Simulation summary

NbNI (R3̄m) by r²SCAN+rVV10 -> net magnetic moment μ 0.00 Bohr magnetons per atom
Ni₂Sr (P6₃/mmc) by r²SCAN -> net magnetic moment μ 0.16 Bohr magnetons per atom
Gd2MgSiO6 (P21/c) by GGA-PBE -> net magnetic moment μ 0.00 Bohr magnetons per atom
Re₃CdLiN₆ (R3) by r²SCAN -> net magnetic moment μ 0.00 Bohr magnetons per atom
SnBa₂Br₃Cl₃ (P2₁2₁2₁) by HSEsol -> net magnetic moment μ 0.00 Bohr magnetons per atom
ZnCa₂As₂ (Cmc2₁) by HSE -> net magnetic moment μ 0.00 Bohr magnetons per atom
sodium hydroxide (P6₃/mcm) by r²SCAN -> net magnetic moment μ 0.00 Bohr magnetons per atom
Fe₂Mn₃NaS₆ (C2) by r²SCAN -> net magnetic moment μ 0.50 Bohr magnetons per atom
Ti₃AlCN₃ (Pm3̄m) by r²SCAN -> net magnetic moment μ 0.00 Bohr magnetons per atom
Ta3Ru2Ir5Cu10 (P4/mmm) by GGA-PBE -> net magnetic moment μ 0.00 Bohr magnetons per atom
CoYLiN₂ (P2₁/c) by r²SCAN -> net magnetic moment μ 0.00 Bohr magnetons per atom
Ac₃SbSe₂ (P6₃/mmc) by r²SCAN+rVV10 -> net magnetic moment μ 0.00 Bohr magnetons per atom